DFT results

| compound | symmetry | system | method | result |
|---|---|---|---|---|
| Hf<sub>2</sub>SnSSe<sub>5</sub> | P3m1 | [11-20] axis strained uniaxially by +2.4% | HSE06+D3(BJ) | average volume per atom 24 Å3/atom |
| BaSr<sub>3</sub>Co<sub>2</sub>Pd<sub>2</sub>N<sub>2</sub> | Fmmm | - | PBEsol+DMFT | largest local d moment surviving at long times in the paramagnet 1.599 μB; largest instantaneous d-shell magnetic moment 1.967 μB |